First-principles data

ZnFe2Te4 (I-4), start: r²SCAN by spin-polarised G0W0 from r2SCAN (with r2SCAN+U's spin-orbit coupling added) → QP gap E_g (G0W0/r2SCAN, with spin-orbit interaction) 0.83 eV, CBM spin splitting (G0W0+SOC, r²SCAN starting point) 0.00 eV, onset of unoccupied d states measured from the conduction band bottom (G0W0+SOC, r2SCAN starting point) 0.00 eV